Computed values

MnP-type NiSi (space group Pnma), (001) surface, 13.7 Å film by LDA → DOS within ~0.2 eV of EF 0.375 states/eV per atom
L12 Pd₃Fe (111) surface, slab thickness = 4.4 Å by PBE (remark: doubtful) → DOS within ~0.2 eV of EF 0.946 states/eV per atom, spin polarization P close to the Fermi level -62.60 %
VW₂N₃ (space group Amm2, no. 38) by PBE → DOS within ~0.2 eV of EF 0.516 states/eV per atom, Hill shear modulus 203.4 GPa, Hill Young's modulus EH 512.3 GPa, Poisson's ratio νH in the Hill approximation 0.259, vL (polycrystal) 6.938 km/s, aggregate shear-wave velocity VS 3.956 km/s
RuCoSi2, (001) film, about 9 Å thick, with Pt for the outermost Ru by PBEsol → DOS within ~0.2 eV of EF 0.656 states/eV per atom
Cu (001) surface (space group Fm3̄m, no. 225), slab thickness = 10.7 Å by PBEsol → DOS within ~0.2 eV of EF 0.291 states/eV per atom
CoNiSi₄ (101) surface (space group P4/mmm, no. 123), slab thickness = 9.2 Å by PBEsol → DOS within ~0.2 eV of EF 0.219 states/eV per atom
PdCd₃, thin (111)-oriented layer, ~7 Å thick, outermost Cd replaced by Al by WC (remark: doubtful) → DOS within ~0.2 eV of EF 0.453 states/eV per atom
L12-ordered Fe₃Pt (111) surface, slab thickness = 8.5 Å by WC (remark: doubtful) → DOS within ~0.2 eV of EF 1.209 states/eV per atom